DFT results

When the gas-phase DI channel e⁻ + CrOBr3 → 2e⁻ + CrOBr2⁺ + Br is calculated with B2GP-PLYP-D3(BJ)//ωB97X-D3(BJ) (remark: not checked against measurements; spin-contaminated), the thermochemical threshold energy at 0 K is 12.08 eV.